Simulation summary

a mean-field microkinetic model on r²SCAN+rVV10//rev-vdW-DF2 (worse than guessing on published processes) run on Co(acac)2-based thermal ALD of cobalt on cobalt (0001) with CH3CH(CH3)OH as the reactant gas, doses: 10 Pa for 2 s then 100 Pa for 10 s, with 5 s purges, acac: acetylacetonate (remark: this model missed its lab check; the model has no sink for the precursor's carbon, so any that stays limits growth; the precursor may be bound too weakly, as this method favours another spin; saturation is unsure, as dense layers rebuild the surface; no growth of Co, with solid C favoured; that may be false, as this functional puts deposition too far uphill) finished: net Co growth per cycle at 100 °C = 0.00 atoms/nm², net Co growth per cycle at 200 °C = 0.00 atoms/nm², net Co growth per cycle at 300 °C = 0.00 atoms/nm², net Co growth per cycle at 400 °C = 0.00 atoms/nm²